| Crystal | Case | Functional | Remark | QCC C_Q for In-115 [MHz] |
|---|---|---|---|---|
| amorphous InGaZnO$_{4}$ generated with a cooling rate of 270 K/ps | In atom (bonded to 6 O at 2.03 to 2.39 Å), non-defective cell, melt-quench realization 1 | r2SCAN with semicore states | such values missed their lab check, which had only other elements; a learned potential made the glass | -272 |